First-principles data

## Ge4SnSi2C [Pm, No. 6]
MACE-MPA-0 (machine-learned potential) results
remark: doubtful: it relaxed to a cell whose proportions differ from the given one's by over 8%
E_form: 0.28 eV per atom

## NaGaO2 [R-3m]
r2SCAN-L results
E_form: -1.66 eV per atom

## CsRb2K2H5 [C2/m, No. 12]
PBEsol results
E_form: -0.19 eV per atom

## Hf2SnSTe5 [Cm, No. 8]
rVV10 results
E_form: -0.63 eV per atom

## Ca2Pd3In [R-3m, No. 166]
rVV10 results
E_form: -0.71 eV per atom

## Ta8Co2SiGe [P422, No. 89]
LDA results
E_form: -0.40 eV per atom

## In2Ga3As4Sb [R3m, No. 160]
r2SCAN results
E_form: -0.35 eV per atom

## Ta2NiIrPt2Zn2 [C222, No. 21]
r2SCAN+rVV10 results
E_form: -0.52 eV per atom

## NaPS2 [R3m, No. 160]
r2SCAN results
E_form: -0.43 eV per atom

## zinc germanium nitride (ZnGeN2) [R3m, No. 160]
PBEsol results
E_form: -0.12 eV per atom

## ZrTiGe [P-62m, No. 189]
HSE06 results
remark: doubtful: it includes the strain energy of another functional's geometry
E_form: -0.85 eV per atom

## Rh3PtAl4 [P4/mmm, No. 123]
BEEF-vdW results
E_form: -1.03 eV per atom

## Rb2I2BrCl [Cm, No. 8], superlattice, 1/1 stacking
r2SCAN+D3(BJ) results
remark: doubtful: it includes the strain energy of another functional's geometry
E_form: -1.59 eV per atom

## AgGaC4N4 [P-43m, No. 215]
PBEsol results
E_form: 0.48 eV per atom

## Sn6SSe4Te [P3m1]
PBEsol results
E_form: -0.42 eV per atom

## HgMg3Te3Se [Pm]
TM results
E_form: -0.70 eV per atom

## In2BiSbSe4Te2 [Cm, No. 8]
HSE06+D3(BJ) results
E_form: -0.44 eV per atom

## Ge4As3PSe4 [P1]
LDA results
remark: doubtful: it includes the strain energy of another functional's geometry
E_form: -0.06 eV per atom

## LaAg2Si2 [I4/mmm, No. 139]
r2SCAN+SOC results
E_form: -0.49 eV per atom

## Y4SiSeS2 [P2/m, No. 10]
rSCAN results
remark: doubtful: it includes the strain energy of another functional's geometry
E_form: -1.94 eV per atom

## Ba3InO [Pm-3m]
HSE06 results
remark: doubtful: it includes the strain energy of another functional's geometry
E_form: -1.26 eV per atom

## WTi3Si4 [Pmm2, No. 25]
PET-OMat-S (machine-learned potential) results
E_form: -0.39 eV per atom

## KNa2BiBr6 [R3]
PBEsol+D3(BJ) results
remark: doubtful: it includes the strain energy of another functional's geometry
E_form: -1.50 eV per atom

## HgZn3S2Te2 [R3m]
PET-OMAD-S+D3(BJ) (machine-learned potential) results
E_form: -0.41 eV per atom